| compound | system | method | remark | E_act (adsorbed reactants → TS) [eV] | TS energy relative to isolated reactants [eV] | back-reaction barrier from the surface-bound products [eV] |
|---|---|---|---|---|---|---|
| hydroxylated α-cristobalite SiO2(101) (single silanols, 4.9 OH/nm²) | reaction O-InEt2* + H2O → O-InEt(OH)* + C2H6 (co-reactant's ligand exchange; following O-H* + InEt3 → O-InEt2* + C2H6; the grafted In is bonded to one O and one OH of the surface), in-plane supercell area of 1.63 nm² | RPBE//r²SCAN+rVV10 | r2SCAN+rVV10 missed its lab check on barriers | 1.13 | 0.67 | 1.24 |